Simulation summary

Within DFT-r2SCAN, Mg at the Σ11 (332)[1-10] symmetric tilt grain boundary in fcc Al (one solute atom per 1.12 nm²) (remark: not checked against measurements) is found to have a solute energy at the most stable free-surface site on either side of the fracture, relative to substitutional solution in bulk Al (negative = segregates) of -0.53 eV.